With ωB97M-V//ωB97X-D3(BJ), we obtain for gaseous AlBr2(NCMe) (name: (acetonitrile)dibromoaluminium) (remark: not checked against measurements) an adiabatic electron affinity (anion is a weakly bound complex of fragments) of 2.28 eV.

Calculations on gaseous NbBr2 (name: niobium dibromide) with r2SCAN-D4//ωB97X-D3(BJ) (remark: not checked against measurements; a ground state's spin is unsure) yield an adiabatic electron affinity E_ea of 1.66 eV and an anion vertical detachment energy of 1.87 eV.

With PBE0-D3(BJ)//ωB97X-D3(BJ), we obtain for gaseous CrO (name: chromium monoxide) (remark: not checked against measurements; a ground state's spin is unsure) an adiabatic electron affinity E_ea of 1.16 eV and an anion vertical detachment energy of 1.22 eV.

Calculations on gaseous tBuSH (name: tert-butanethiol) with ωB97M-V//ωB97X-D3(BJ) (remark: not checked against measurements; the ion is at best metastable) yield an adiabatic electron affinity (anion is a weakly bound complex of fragments) of -0.51 eV.

Calculations on gaseous Ru(PH3) (name: (phosphine)ruthenium) with CCSD(T)//ωB97X-D3(BJ) (remark: not checked against measurements; a species has a lower, rearranged form; a ground state's spin is unsure) yield an adiabatic electron affinity E_ea of 0.73 eV.

Calculations on gaseous Si(OMe)3(OAc) (name: (acetato)trimethoxysilane) with r2SCAN-D4//ωB97X-D3(BJ) (remark: not checked against measurements; the ion is at best metastable) yield an adiabatic electron affinity E_ea of -0.26 eV and an anion vertical detachment energy of 1.85 eV.

Calculations on gaseous SiF3(py) (name: trifluoro(pyridine)silicon) with ωB97M-V//ωB97X-D3(BJ) (remark: not checked against measurements) yield an adiabatic electron affinity (anion is a weakly bound complex of fragments) of 1.21 eV.

With CCSD(T)//ωB97X-D3(BJ), we obtain for gaseous Ni(PF3) (name: (trifluorophosphine)nickel) (remark: not checked against measurements; spin-contaminated) an adiabatic electron affinity E_ea of 0.67 eV and an anion vertical detachment energy of 0.80 eV.

With CCSD(T)//ωB97X-D3(BJ), we obtain for gaseous NEtMe (name: ethylmethylaminyl radical) an adiabatic electron affinity E_ea of 0.63 eV.

With CCSD(T)//ωB97X-D3(BJ), we obtain for gaseous SiMe2(iPr) (name: isopropyldimethylsilicon) an adiabatic electron affinity E_ea of 1.05 eV.

Calculations on gaseous SiH2Me (name: dihydrido(methyl)silicon) with CCSD(T)//ωB97X-D3(BJ) yield an adiabatic electron affinity E_ea of 1.12 eV.

With ωB97M-V//ωB97X-D3(BJ), we obtain for gaseous ZnO (name: zinc monoxide) (remark: spin-contaminated; the neutral has a lower form) an adiabatic electron affinity E_ea of 2.24 eV.

Calculations on gaseous ZrF4(NHMe2) (name: (dimethylamine)tetrafluorozirconium) with r2SCAN-D4//ωB97X-D3(BJ) (remark: not checked against measurements; the ion is at best metastable; a dipole-bound anion wouldn't show in this basis) yield an adiabatic electron affinity E_ea of -0.06 eV.

Calculations on gaseous MoCp2(OH)2 (name: bis(cyclopentadienyl)dihydroxomolybdenum) with B2GP-PLYP-D3(BJ)//ωB97X-D3(BJ) (remark: not checked against measurements; a ground state's spin is unsure) yield an adiabatic electron affinity including structural rearrangement of the anion of 0.34 eV and a VDE (rearranged anion) of 1.96 eV.

With CCSD(T)//ωB97X-D3(BJ), we obtain for gaseous LuBr (name: lutetium monobromide) (remark: not checked against measurements; includes a large, rough spin-orbit shift; more diffuse functions might bind the anion more) an adiabatic electron affinity E_ea of 0.44 eV and an anion vertical detachment energy of 0.43 eV.

Calculations on gaseous Hf(CH2Ph)Cl2 (name: (benzyl)dichlorohafnium) with ωB97M-V//ωB97X-D3(BJ) (remark: not checked against measurements) yield an adiabatic electron affinity including structural rearrangement of the anion of 1.77 eV.

Calculations on gaseous AlHFCl (name: chlorofluorohydridoaluminium) with CCSD(T)//ωB97X-D3(BJ) (remark: not checked against measurements) yield an adiabatic electron affinity E_ea of 0.72 eV and an anion vertical detachment energy of 1.79 eV.

Calculations on gaseous Mo(O)Me (name: methyloxomolybdenum) with PBE0-D3(BJ)//ωB97X-D3(BJ) (remark: not checked against measurements; a ground state's spin is unsure) yield an adiabatic electron affinity E_ea of 0.88 eV and an anion vertical detachment energy of 0.87 eV.

With B2GP-PLYP-D3(BJ)//ωB97X-D3(BJ), we obtain for gaseous TaO(NH2)3 (name: triamidooxotantalum) (remark: not checked against measurements; the ion is at best metastable; a dipole-bound anion wouldn't show in this basis) an adiabatic electron affinity E_ea of -0.42 eV.

With r2SCAN-D4//ωB97X-D3(BJ), we obtain for gaseous PtMe2(cod) (name: (1,5-cyclooctadiene)dimethylplatinum) (remark: not checked against measurements; more diffuse functions might bind the anion more; the ion is at best metastable; a dipole-bound anion wouldn't show in this basis) an adiabatic electron affinity E_ea of -0.10 eV.

With B2GP-PLYP-D3(BJ)//ωB97X-D3(BJ), we obtain for gaseous CF3CHFCHF2 (name: 1,1,1,2,3,3-hexafluoropropane) (remark: not checked against measurements) an adiabatic electron affinity with substantial bond lengthening in the anion of 0.09 eV and an anion vertical detachment energy (anion greatly stretched) of 3.18 eV.

Calculations on gaseous CuCp(NMe3) (name: (cyclopentadienyl)(trimethylamine)copper) with B2GP-PLYP-D3(BJ)//ωB97X-D3(BJ) (remark: not checked against measurements; the ion is at best metastable; a dipole-bound anion wouldn't show in this basis) yield an adiabatic electron affinity (anion is a weakly bound complex of fragments) of -0.70 eV.

With PBE0-D3(BJ)//ωB97X-D3(BJ), we obtain for gaseous BiI (name: bismuth monoiodide) (remark: not checked against measurements; a ground state's spin is unsure) an adiabatic electron affinity E_ea of 1.74 eV.

With PBE0-D3(BJ)//ωB97X-D3(BJ), we obtain for gaseous MnBr(CO) (name: bromo(carbonyl)manganese) (remark: not checked against measurements; the ion may have a lower form) an adiabatic electron affinity E_ea of 1.28 eV and an anion vertical detachment energy of 1.59 eV.

Calculations on gaseous Sn(dmamp)2 (name: bis(1-dimethylamino-2-methyl-2-propoxo)tin) with PBE0-D3(BJ)//ωB97X-D3(BJ) (remark: not checked against measurements; the ion is at best metastable) yield an adiabatic electron affinity including structural rearrangement of the anion of -0.10 eV and a VDE (rearranged anion) of 1.10 eV.

With PBE0-D3(BJ)//ωB97X-D3(BJ), we obtain for gaseous ZrCpF (name: (cyclopentadienyl)fluorozirconium) (remark: not checked against measurements; a ground state's spin is unsure) an adiabatic electron affinity E_ea of 0.63 eV and an anion vertical detachment energy of 0.67 eV.

Calculations on gaseous NEt (name: ethylnitrene) with ωB97M-V//ωB97X-D3(BJ) yield an adiabatic electron affinity E_ea of 0.22 eV.

With B2GP-PLYP-D3(BJ)//ωB97X-D3(BJ), we obtain for gaseous CoMe(CO) (name: carbonyl(methyl)cobalt) (remark: not checked against measurements; the double hybrid and the other functionals disagree) an adiabatic electron affinity E_ea of 0.33 eV and an anion vertical detachment energy of 0.46 eV.

Calculations on gaseous Si (name: silicon atom) with ωB97M-V//ωB97X-D3(BJ) (remark: not checked against measurements) yield an adiabatic electron affinity E_ea of 1.28 eV.

Calculations on gaseous CH3CHN with ωB97M-V//ωB97X-D3(BJ) (remark: not checked against measurements) yield an adiabatic electron affinity E_ea of 0.57 eV.

Calculations on gaseous TaCl3(OSiH3) (name: trichloro(siloxo)tantalum) with ωB97M-V//ωB97X-D3(BJ) (remark: not checked against measurements; spin-contaminated) yield an adiabatic electron affinity E_ea of 1.79 eV.

With ωB97M-V//ωB97X-D3(BJ), we obtain for gaseous GaH2(NHMe2) (name: (dimethylamine)dihydridogallium) (remark: not checked against measurements) an adiabatic electron affinity (anion is a weakly bound complex of fragments) of 0.65 eV.